DFT results

Q: What does HSE06 hybrid DFT give for CuCdAlTe3 (space group Cc)?
A: The magnetic moment per atom is 0.00 Bohr magnetons per atom.

Q: What does HSE06 hybrid DFT give for CaLiP (space group Pnma)?
A: The magnetic moment per atom is 0.00 Bohr magnetons per atom.

Q: What does r2SCAN+U+rVV10 give for orthorhombic Ni₃As₂O₈ (remark: the magnetic order is undecided)?
A: The magnetic moment per atom is 0.15 Bohr magnetons per atom.

Task: estimate the r2SCAN+rVV10 result for Bi₂Ge₂S₅ (space group P3̄m1).
Answer: magnetic moment per atom 0.00 Bohr magnetons per atom

Q: What does r2SCAN+D4 give for SiTeSe (space group P21/c)?
A: The magnetic moment per atom is 0.00 Bohr magnetons per atom.

Q: What does r2SCAN+U give for Cr₂AgYO₈ (space group I4̄m2)?
A: The magnetic moment per atom is 0.00 Bohr magnetons per atom.

Task: estimate the r2SCAN meta-GGA result for BiYSe₃ (space group R3m).
Answer: magnetic moment per atom 0.00 Bohr magnetons per atom

Q: What does r2SCAN meta-GGA give for In₂Ba₄O₇ (space group P2₁/c)?
A: The magnetic moment per atom is 0.00 Bohr magnetons per atom.